DFT results

monoclinic Ga8Sn2O15 (C2/c), wavelength: 633, thickness: 10
functional: r²SCAN
lowest plasma energy ħω_p over all polarisations: 1.44 eV
ratio of the two largest principal plasma energies (smaller/larger): 0.84
optical transmission window width above the lowest-energy plasmon: 0.47 eV
633 nm reflectivity: 36 %
Q_LSP (−ε′/ε″) at 633 nm: 0.42
CIE L*: 36

orthorhombic Ba13O12 (Immm)
functional: r²SCAN
lowest plasma energy ħω_p over all polarisations: 1.12 eV
ratio of the two largest principal plasma energies (smaller/larger): 0.69
solar absorptivity of a planar surface: 85 %
Q_LSP (−ε′/ε″) at 1550 nm: 1.15
1550 nm reflectivity: 33 %
ΔR between polarizations at 1550 nm: 64 points

trigonal ZnSc8Ti9N18 (P-31m)
functional: r²SCAN
lowest plasma energy ħω_p over all polarisations: 2.61 eV
ratio of the two largest principal plasma energies (smaller/larger): 1
solar absorptivity of a planar surface: 49 %
daylight transmittance at a film thickness of 10 nm: 72 %
Q_LSP (−ε′/ε″) at 633 nm: 0.00
633 nm reflectivity: 18 %

Na5Ca3SbN (P4mm), wavelength: 800, thickness: 10
functional: r²SCAN
lowest plasma energy ħω_p over all polarisations: 0.20 eV
ratio of the two largest principal plasma energies (smaller/larger): 1
800 nm reflectivity: 73 %
Q_LSP (−ε′/ε″) at 800 nm: 2.12
CIE L*: 54
color coordinate a*: 21

Tm26S33 (Cm), wavelength: 633, thickness: 10
functional: r²SCAN
lowest plasma energy ħω_p over all polarisations: 0.42 eV
ratio of the two largest principal plasma energies (smaller/larger): 0.98
optical transmission window width above the lowest-energy plasmon: 1.22 eV
633 nm reflectivity: 21 %
Q_LSP (−ε′/ε″) at 633 nm: 0.20
CIE L*: 35

cubic Mg3Zr12N16 (Im-3m)
functional: r²SCAN
lowest plasma energy ħω_p over all polarisations: 5.03 eV
ratio of the two largest principal plasma energies (smaller/larger): 1
solar absorptivity of a planar surface: 44 %
daylight transmittance at a film thickness of 10 nm: 80 %
Q_LSP (−ε′/ε″) at 633 nm: 0.00
633 nm reflectivity: 8 %

orthorhombic Na3SnBi2 (Cmcm)
functional: r²SCAN+rVV10
lowest plasma energy ħω_p over all polarisations: 3.68 eV
ratio of the two largest principal plasma energies (smaller/larger): 0.98
solar absorptivity of a planar surface: 26 %
daylight transmittance at a film thickness of 10 nm: 70 %
Q_LSP (−ε′/ε″) at 1064 nm: 5.43
1064 nm reflectivity: 82 %

cubic Li2IrSb (F-43m)
functional: r²SCAN+rVV10
lowest plasma energy ħω_p over all polarisations: 6.52 eV
ratio of the two largest principal plasma energies (smaller/larger): 1
solar absorptivity of a planar surface: 33 %
daylight transmittance at a film thickness of 10 nm: 40 %
Q_LSP (−ε′/ε″) at 633 nm: 0.23
633 nm reflectivity: 44 %